Computed values

| compound | case | method | remark | closest Hf···Ru contact, Hf of the molecule to Ru of the surface [angstrom] | closest N···Ru contact, N of the molecule to Ru of the surface [angstrom] | maximum fractional increase in the molecule's Hf-N bond length upon adsorption [%] | net QTAIM (Bader) charge of the adsorbed species [e] |
|---|---|---|---|---|---|---|---|
| bare Ru(10-10) | tetrakis(dimethylamido)hafnium adsorbed, 0.92 nm² cell | r2SCAN+rVV10 | crowded by its periodic images; its electronic state is in doubt; r2SCAN+rVV10's magnetism here may be an artefact | 2.78 | 2.14 | 11 | 0.06 |